- CoRh (space group I41/amd, tetragonal), (101) slab, thickness t = 13.0 Å: PET-OMat-S (machine-learned potential) γ_surf 2.3 J/m2
- Pd3PtTe8 (space group P-3m1, trigonal), (10-10) slab, thickness t = 3.5 Å: DFT-PBEsol γ_surf 0.4 J/m2
- AgIn3La2 (space group P3m1, trigonal), (11-20) slab, thickness t = 4.9 Å: DFT (LDA) (remark: doubtful: it includes the strain energy of another functional's geometry) γ_surf 1.1 J/m2
- molybdenum diarsenide (space group C2/m, monoclinic), (010) slab, thickness t = 8.2 Å: GAM (remark: doubtful: it includes the strain energy of another functional's geometry) γ_surf 1.1 J/m2
- Ca3Bi2Sb (space group P63/mcm), (10-10) surface, 14.3 Å film: HSE12 (remark: doubtful: it includes the strain energy of another functional's geometry) γ_surf 0.6 J/m2
- Sr2OsH6 (space group Fm-3m), (110) surface, 8.0 Å film: BLYP (remark: doubtful: it includes the strain energy of another functional's geometry) γ_surf 0.6 J/m2
- MoTi (space group Pmmn, orthorhombic), (100) slab, thickness t = 8.9 Å: DFT-PBEsol γ_surf 2.5 J/m2
- AlNi2P (space group P21/c, monoclinic), (010) slab, thickness t = 5.4 Å: MACE-MPA-0 (machine-learned potential) γ_surf 1.4 J/m2
- SrRhAs (space group P213), (001) surface, 6.5 Å film: DFT-PBEsol γ_surf 1.1 J/m2
- BaAgSF (space group P4/nmm), (100) surface, 16.8 Å film: r2SCAN+SOC (remark: doubtful: it includes the strain energy of another functional's geometry) γ_surf 0.7 J/m2
- MoNNb (space group P4/nmm, tetragonal), (100) slab, thickness t = 10.8 Å: HISS (remark: doubtful: it includes the strain energy of another functional's geometry) γ_surf 3.5 J/m2
- F2O3Sr2Ti (space group P4/nmm, tetragonal), (100) slab, thickness t = 9.4 Å: DFT-PBEsol γ_surf 0.7 J/m2
- BaGa4Pt2Rh (space group R-3m, rhombohedral), (10-10) slab, thickness t = 4.9 Å: MACE-MPA-0 (machine-learned potential) γ_surf 0.9 J/m2
- AlGa4P4Sb (space group Cm, monoclinic), (010) slab, thickness t = 3.9 Å: DFT-r2SCAN γ_surf 0.6 J/m2
- Co3CuNb2 (space group Ama2, orthorhombic), (010) slab, thickness t = 4.1 Å: DFT-HSE06 (remark: doubtful: it includes the strain energy of another functional's geometry) γ_surf 2.2 J/m2
- AlCuNi (space group Cmcm, orthorhombic), (001) slab, thickness t = 9.5 Å: DFT-HSE06 (remark: doubtful: it includes the strain energy of another functional's geometry) γ_surf 1.9 J/m2